Computed values

- Ga2AlNP2 (Imm2): SevenNet-0 (machine-learned potential) G_VRH 33.89 GPa, Young's modulus (Voigt–Reuss–Hill average) 89.51 GPa
- antimony triiodide (SbI₃), 2D sheet: PET-OMat-S (machine-learned potential) frequency of the lowest Γ-point optical mode (negative values denote imaginary frequencies) 27.98 1/cm
- Nb1 P2 Ta1 (#44): HSEsol (remark: doubtful: the step to a band edge, which was taken from another method's bands, may not hold here) computed band gap 0.00 eV
- As1 Bi2 Cl1 Sc2 (#156): PBE+D3(BJ) D(E) averaged from about 0.4 eV below to about 0.4 eV above EF 0.715 states/eV per atom
- Al1 B1 N1 Sb1 (#25): PET-MAD-S 1.6 (machine-learned potential) volume 14.6 A^3/atom
- Hf1 N4 Nb2 W1 (#25): PBE D(E) averaged from about 0.2 eV below to about 0.2 eV above EF 0.198 states/eV per atom
- C3 Ge1 Si6 (#160): PET-MAD-S 1.6 (machine-learned potential) bulk modulus B0 124 GPa
- O6 Sb1 Sr2 V1 (#6), -2% uniaxial deformation along [100]: PBE maximum first-shell Sr–neighbour separation r_max 2.880 Å, average lateral strain 0.770 %